{"formula": "substitutional nitrogen (N_O) with additional hydrogen near the a-HfO2/a-In2O3 heterointerface", "case": "0.6 Å into the a-In2O3 from interface 1", "xc": "HISS", "remark": "one site in one model; the glass itself may hold the carrier; the passivant doesn't stay bonded at the defect; includes a wider rearrangement of the stack; an unsure charge correction; its depth differs with its charge; the same calculation in HSE06 missed its lab check", "(+6/0) charge transition level above the VBM of amorphous In2O3 [eV]": 2.48}